Calculated properties

- PtZnIn, (110) film, about 11 Å thick, with Al for the outermost In: HSE06 hybrid DFT (remark: doubtful: the k-mesh, or the interpolation on it, may be too coarse) work function 4.29 eV
- hexagonal Ti2InN in P63/mmc: N12 density of states within about 0.4 eV of the Fermi level 0.549 states/eV per atom
- trigonal NiCu2Zn3 in P-3m1, neutral antisite Ni on the Zn sublattice (next to 5 Cu and 3 Ni), 36-atom host supercell: HSE06 hybrid DFT density of states within about 0.4 eV of the Fermi level 0.277 states/eV per atom
- rhombohedral Ba8RhAu4 in R-3m, neutral antisite Rh on the Au sublattice (site 1 of 2), pure-element reservoirs, 26-atom supercell: PET-OMAD-S (machine-learned potential) defect formation energy 1.64 eV